Simulation summary

Crystal; Symmetry; Functional; Remark; ΔH_f [eV atom⁻¹]
MoNbS2Se2; P3m1; vdW-DF-C09; doubtful: it includes the strain energy of another functional's geometry; -1.01